Computed values

According to PET-OMAD-S (machine-learned potential), Bi$_{2}$ScV$_{2}$Zr (I4mm) (on the lattice of ScZrV2Sb2) has a lowest ω$_{opt}$(Γ) (< 0 if imaginary) of 71.89 1/cm. According to DFT-r2SCAN, Cd$_{2}$MgO$_{3}$ (P3m1) has a V/N of 14.9 Å^3/atom.